Sr2Mg3CdSb2Bi2 in Cm, #8 | AM05 (remark: doubtful: it includes the strain energy of another functional's geometry) | ΔHf -0.61 eV/atom
Rh3Ni2CuAl6 in C2/m | MACE-MPA-0 (machine-learned potential) | ΔHf -0.80 eV/atom